Simulation summary

| formula | case | method | magnitude of ν_imag [cm⁻¹] | sum of Hirshfeld charges on the atoms of the first reactant [e] |
|---|---|---|---|---|
| transition state of the gas-phase reaction MoCp2 + Si(NH2)(OSiH3)3 → MoH(NHSi(OSiH3)3)Cp2 | singlet path; second reactant: a molecular model of an amino group on oxide; surface modeled: silicon oxynitride | ωB97X-D3(BJ) | 1322 | 0.22 |